Simulation summary

formula, space group, method, result
NbO(AsO4), No. 62, DFT (r2SCAN), "B/G ratio 2.86; vl 6.78 km/s; vt 3.31 km/s; Debye sound velocity vD 3.72 km/s; ΘD 441 K; κph,min 1.2 W m⁻¹ K⁻¹"
CrO(PO4), No. 62, r²SCAN+U, electron effective mass along b 9.4 m0; electron effective mass along [100] 12 m0; electron effective mass along c 15 m0
C12H21NO, No. 4, r²SCAN+rVV10 shifted to the HSE06 gap, zero-frequency electronic refractive index 1.62; high-frequency dielectric constant 2.64; real refractive index (589 nm) 1.64; double refraction at long wavelengths 0.056; birefringence value (Δn) at λ = 589 nm 0.063; νd 57
RbKSiTe2Se, C2/m, r²SCAN+rVV10, formation energy per atom -0.9 eV/atom